First-principles data

PET-OMat-S (machine-learned potential) gives Ge$_5$Si (No. 156) (+1.6% strain along the [0001] axis, no transverse cell relaxation) a total energy per atom referenced to zero strain of 2.418 meV atom⁻¹ and a stress along the uniaxial loading direction (positive for tension) of 2.072 GPa.
LDA predicts that tellurium disulfide (No. 166) (-1% (0001) biaxial strain) has a total energy per atom referenced to zero strain of 1.675 meV atom⁻¹ and a mean in-plane stress σ$_∥$ (positive = tensile) of -1.166 GPa.
r2SCAN predicts that Nb$_5$Cr (No. 65) has a crystallographic density D$_x$ of 8.427 g/cc, an avg. NN distance r$_{NN}$ of 2.689 Å, a length of lattice vector a of 4.704 Å, a unit-cell parameter b of 13.35 Å, a c-axis length of 3.241 Å and a mean distance between the chromium site and the 8 closest atoms of 2.747 Å.
HSE06 gives ordered Mg$_{0.5}$Zn$_{0.5}$S (No. 115) a computed energy band gap of 3.8 eV.
optB88-vdW predicts that RhIn$_2$ (No. 140) has a computed energy band gap of 0.0 eV.
PBEsol gives Zr$_2$AuB$_2$ (No. 65) a bulk modulus B$_0$ of 174 GPa.
r2SCANh gives Mg4TaNbN6 (Cm) (+2.4% biaxial strain in the (100) plane) a computed energy band gap of 3.9 eV.
PBEsol gives MgSn5 (P-62m) (+2.25% uniaxial strain along [0001]) a lowest q = 0 optical phonon frequency ν$_{opt}$ (minus sign if imaginary) of 16.24 1/cm.